compound, symmetry, theory, remark, result
LaLuSc2O6, P-3m1, hybrid DFT (HSE06), -, computed direct band gap 4.847 eV
T-YTaO4, -, DFT (PBEsol), doubtful: the cell is unstable against strain in DFT, single-crystal elastic constant C11 248.5 GPa; single-crystal elastic constant C12 144.9 GPa; single-crystal elastic constant C13 62.55 GPa; single-crystal elastic constant C33 212.2 GPa; single-crystal elastic constant C44 26.50 GPa